Computed values

Task: estimate the r²SCAN result for the 10 non-hydroxyl O atoms (those within 4 Å of the defect) at interstitial H (charge +1; as a hydroxyl; nearest metals Ga at 2.4 Å, In at 2.7 Å, Ga at 2.8 Å, Zn at 2.9 Å and In at 3.5 Å) in reduced-density amorphous InGaZnO₄ (ρ = 5.53 g cm⁻³) (remark: not checked against measurements; a learned potential made the glass; without the cell's charged background, about 0.2 eV higher per unit of positive charge).
Answer: mean O 1s ΔBE (initial state, same atoms, defective minus defect-free) 0.01 eV